amorphous Ge–Sb–Te–Se (18 at.% Ge, 19 at.% Sb, 18 at.% Te and 45 at.% Se) was studied in r2SCAN+rVV10 (remark: a learned potential made the glass), where its harmonic c_V at 500 K equals 0.259 kJ/(kg K) and its harmonic c_V at 600 K equals 0.261 kJ/(kg K).
Within r2SCAN+rVV10, amorphous Al-Ca-Si-O-N (cation ratio Al:Ca:Si = 66:20:14, N/(N+O) = 0.17) (remark: a learned potential made the glass) is found to have a harmonic c_V at 100 K of 0.246 kJ/(kg K), a harmonic c_V at 150 K of 0.410 kJ/(kg K), a harmonic c_V at 200 K of 0.551 kJ/(kg K), a harmonic c_V at 250 K of 0.665 kJ/(kg K), a harmonic c_V at 300 K of 0.756 kJ/(kg K) and a harmonic c_V at 400 K of 0.883 kJ/(kg K).
amorphous InSnGaAlOx (In:Sn:Ga:Al = 50:27:14:9) was studied in r2SCAN+rVV10 (remark: a learned potential made the glass), where its harmonic c_V at 100 K equals 0.170 kJ/(kg K), its harmonic c_V at 150 K equals 0.249 kJ/(kg K), its harmonic c_V at 200 K equals 0.311 kJ/(kg K), its harmonic c_V at 250 K equals 0.358 kJ/(kg K), its harmonic c_V at 300 K equals 0.392 kJ/(kg K) and its harmonic c_V at 400 K equals 0.436 kJ/(kg K).
Within r2SCAN+rVV10, amorphous Si69H31 at 1.891 g/cm³ (remark: a learned potential made the glass) is found to have a harmonic c_V at 100 K of 0.327 kJ/(kg K), a harmonic c_V at 150 K of 0.508 kJ/(kg K), a harmonic c_V at 200 K of 0.656 kJ/(kg K), a harmonic c_V at 250 K of 0.767 kJ/(kg K), a harmonic c_V at 300 K of 0.849 kJ/(kg K) and a harmonic c_V at 400 K of 0.956 kJ/(kg K).
amorphous Ge13Sb8Te79 was studied in r2SCAN+rVV10 (remark: a learned potential made the glass), where its harmonic c_V at 100 K equals 0.173 kJ/(kg K), its harmonic c_V at 150 K equals 0.190 kJ/(kg K), its harmonic c_V at 200 K equals 0.197 kJ/(kg K), its harmonic c_V at 250 K equals 0.201 kJ/(kg K), its harmonic c_V at 300 K equals 0.203 kJ/(kg K) and its harmonic c_V at 400 K equals 0.205 kJ/(kg K).
amorphous C63H20Si10N7 at 2.733 g/cm³ was studied in r2SCAN+rVV10 (remark: a learned potential made the glass; the glass is under strong stress), where its harmonic c_V at 100 K equals 0.125 kJ/(kg K), its harmonic c_V at 150 K equals 0.270 kJ/(kg K), its harmonic c_V at 200 K equals 0.431 kJ/(kg K), its harmonic c_V at 250 K equals 0.594 kJ/(kg K), its harmonic c_V at 300 K equals 0.751 kJ/(kg K) and its harmonic c_V at 400 K equals 1.03 kJ/(kg K).
Within r2SCAN+rVV10, amorphous Si58Al42 oxynitride with 28% N (remark: a learned potential made the glass) is found to have a harmonic c_V at 100 K of 0.219 kJ/(kg K), a harmonic c_V at 150 K of 0.380 kJ/(kg K), a harmonic c_V at 200 K of 0.522 kJ/(kg K), a harmonic c_V at 250 K of 0.642 kJ/(kg K), a harmonic c_V at 300 K of 0.742 kJ/(kg K) and a harmonic c_V at 400 K of 0.889 kJ/(kg K).
amorphous Mo–Cu–Zr (58 at.% Mo, 23 at.% Cu and 19 at.% Zr) was studied in r2SCAN (remark: a learned potential made the glass), where its harmonic c_V at 500 K equals 0.279 kJ/(kg K) and its harmonic c_V at 600 K equals 0.281 kJ/(kg K).
Within r2SCAN+rVV10, amorphous Si0.473C0.231N0.297:H (9 at.% H, density 2.811 g/cm³) (remark: a learned potential made the glass) is found to have a harmonic c_V at 100 K of 0.159 kJ/(kg K), a harmonic c_V at 150 K of 0.323 kJ/(kg K), a harmonic c_V at 200 K of 0.481 kJ/(kg K), a harmonic c_V at 250 K of 0.621 kJ/(kg K), a harmonic c_V at 300 K of 0.739 kJ/(kg K) and a harmonic c_V at 400 K of 0.913 kJ/(kg K).
amorphous Si-Ba-O-N (cation ratio Si:Ba = 95:5, N/(N+O) = 0.19) was studied in r2SCAN+rVV10 (remark: a learned potential made the glass), where its harmonic c_V at 100 K equals 0.229 kJ/(kg K), its harmonic c_V at 150 K equals 0.366 kJ/(kg K), its harmonic c_V at 200 K equals 0.483 kJ/(kg K), its harmonic c_V at 250 K equals 0.583 kJ/(kg K), its harmonic c_V at 300 K equals 0.667 kJ/(kg K) and its harmonic c_V at 400 K equals 0.796 kJ/(kg K).
amorphous SiBLiAlOx (Si:B:Li:Al = 50:22:18:10) was studied in r2SCAN+rVV10 (remark: a learned potential made the glass), where its harmonic c_V at 500 K equals 1.10 kJ/(kg K) and its harmonic c_V at 600 K equals 1.17 kJ/(kg K).
amorphous Hf-Si-O-N (cation ratio Hf:Si = 74:26, N/(N+O) = 0.11) was studied in r2SCAN+rVV10 (remark: a learned potential made the glass), where its harmonic c_V at 100 K equals 0.126 kJ/(kg K), its harmonic c_V at 150 K equals 0.186 kJ/(kg K), its harmonic c_V at 200 K equals 0.235 kJ/(kg K), its harmonic c_V at 250 K equals 0.274 kJ/(kg K), its harmonic c_V at 300 K equals 0.303 kJ/(kg K) and its harmonic c_V at 400 K equals 0.344 kJ/(kg K).
Within r2SCAN+rVV10, amorphous Ge49Se40Te11 (remark: a learned potential made the glass) is found to have a harmonic c_V at 100 K of 0.221 kJ/(kg K), a harmonic c_V at 150 K of 0.261 kJ/(kg K), a harmonic c_V at 200 K of 0.279 kJ/(kg K), a harmonic c_V at 250 K of 0.288 kJ/(kg K), a harmonic c_V at 300 K of 0.294 kJ/(kg K) and a harmonic c_V at 400 K of 0.299 kJ/(kg K).
Within r2SCAN+rVV10, amorphous TaZrSiOx (Ta:Zr:Si = 60:32:8) (remark: a learned potential made the glass) is found to have a harmonic c_V at 100 K of 0.143 kJ/(kg K), a harmonic c_V at 150 K of 0.213 kJ/(kg K), a harmonic c_V at 200 K of 0.268 kJ/(kg K), a harmonic c_V at 250 K of 0.309 kJ/(kg K), a harmonic c_V at 300 K of 0.341 kJ/(kg K) and a harmonic c_V at 400 K of 0.382 kJ/(kg K).
Within r2SCAN+rVV10, amorphous Ge23Sb18Se41Te18 (remark: a learned potential made the glass) is found to have a harmonic c_V at 100 K of 0.199 kJ/(kg K), a harmonic c_V at 150 K of 0.229 kJ/(kg K), a harmonic c_V at 200 K of 0.243 kJ/(kg K), a harmonic c_V at 250 K of 0.251 kJ/(kg K), a harmonic c_V at 300 K of 0.255 kJ/(kg K) and a harmonic c_V at 400 K of 0.259 kJ/(kg K).
amorphous Sb25Te75 was studied in r2SCAN+rVV10 (remark: a learned potential made the glass), where its harmonic c_V at 500 K equals 0.196 kJ/(kg K) and its harmonic c_V at 600 K equals 0.197 kJ/(kg K).